compound; symmetry; case; theory; result
MnPS3; C2/m, no. 12; uniaxial [010] strain of -0.75%; rev-vdW-DF2; "longest P–neighbour distance in the first coordination sphere 2.211 Å; average strain perpendicular to the loading direction 0.157 %"
In3P2As; Cm, no. 8; under biaxial strain of -3% in the (001) plane; GGA-PBEsol; "longest P–neighbour distance in the first coordination sphere 2.560 Å; out-of-plane strain ε_⊥ for the (001) orientation 2.292 %"